Calculated properties

| compound | symmetry | case | functional | result |
|---|---|---|---|---|
| Pt$_{5}$Zn$_{3}$V | Imm2, No. 44 | - | vdW-DF2 | N(E) within ~0.4 eV of E$_{F}$ 0.671 states/eV per atom |
| TaTi$_{8}$ | I4/mmm, No. 139 | (1 1 0) surface, 12.2 Å thick layer | GGA-PBEsol | E$_{vac}$ − E$_{F}$ 4.26 eV |
| Al$_{2}$Ta$_{3}$Zr$_{3}$C$_{4}$ | P3m1, No. 156 | neutral antisite Al on the Zr sublattice (site 3 of 3), simulation box of 36 atoms | GGA-PBEsol | N(E) within ~0.4 eV of E$_{F}$ 0.318 states/eV per atom |
| Bi$_{2}$Ba$_{4}$S | I4/mmm, No. 139 | - | AM05 | mean atomic volume 43.8 Å³ per atom |